First-principles data

| formula | space group | case | method | result |
|---|---|---|---|---|
| Mn₂Cr₅SbO₁₂ | P1̄, No. 2 | (102̄) surface plane | r2SCAN+U | VBM depth below vacuum 4.17 eV |
| MgZrN₂ | I4₁/amd, No. 141 | - | DFT-PBEsol | shear modulus μ 139 GPa; E 338 GPa |
| Ni4InSn3 | Pmmn | - | DFT-r2SCAN | shear modulus μ 46 GPa; E 122 GPa |
| Cs₂Cu₇Sb₂ | P321, No. 150 | - | vdW-DF3-opt2 | ΔHf -0.03 eV atom⁻¹ |